When a Pd$_{2}$Si/6H-SiC(0001) Schottky contact is calculated with r2SCAN meta-GGA, the areal energy density of the interface is 1.85 J/m². We ran r2SCAN meta-GGA on α-FeSi2 on InAlAs2(001) and found that its areal energy density of the interface is 2.08 J/m². When an Ir$_{2}$Si/Si(001) Schottky contact, with As segregated at the interface is calculated with r2SCAN meta-GGA, the areal energy density of the interface is -0.05 J/m². When a CoSn$_{2}$/AlGaAs$_{2}$(110) Schottky contact is calculated with r2SCAN meta-GGA, the areal energy density of the interface is 0.77 J/m². We ran r2SCAN meta-GGA on a LaSi/Si(001) Schottky contact, with Sb segregated at the interface and found that its areal energy density of the interface is 0.53 J/m². We ran r2SCAN meta-GGA on WB2 on CdTe(110) and found that its areal energy density of the interface is 1.92 J/m². When MoP on Ge(110) is calculated with r2SCAN meta-GGA, the areal energy density of the interface is 1.36 J/m². We ran r2SCAN meta-GGA on CuAl2 on Ge(110) and found that its areal energy density of the interface is 0.89 J/m². We ran r2SCAN meta-GGA on Gd3Si5 on Si(001), with segregated F and found that its areal energy density of the interface is -0.09 J/m². We ran r2SCAN meta-GGA on a MoNi$_{3}$/6H-SiC(000$\bar{1}$) Schottky contact and found that its areal energy density of the interface is 1.55 J/m². We ran r2SCAN meta-GGA on MoP on GaN(0001) and found that its areal energy density of the interface is 1.22 J/m². We ran r2SCAN meta-GGA on a PdSb/4H-SiC(000$\bar{1}$) Schottky contact and found that its areal energy density of the interface is 1.35 J/m².